{"compound": "Nb4Te3SeS4", "space_group": "Pm, monoclinic", "method": "rVV10", "avg. distance from Se to its 3 NNs [Å]": 2.614, "avg. distance from Te to its 3 NNs [Å]": 2.830}
{"compound": "Rh2Cs2Se3S", "space_group": "Cm, monoclinic", "method": "HSE06", "avg. distance from Se to its 3 NNs [Å]": 2.522, "avg. distance from S to its 3 NNs [Å]": 2.456}